crystal	system	functional	remark	ECN_av(Ba)	average Ba bond length [Å]	average Bader charge of Ba [e]	distance from the O vacancy to the nearest Ba atom [Å]	mean Δ(bond vector) far from dopants [Å]
a free-standing (100) film of 6 cation layers cut from polar orthorhombic (Pca21) HfO2	polar axis c, 1×2 cell, bare, doped with 1 Ba for Hf and 1 O vacancy per 51 Å² cell, dopants in the second cation layer	r²SCAN+rVV10	not checked against measurements; includes a lasting rearrangement of the host	7.2	2.618	1.55	1.46	0.03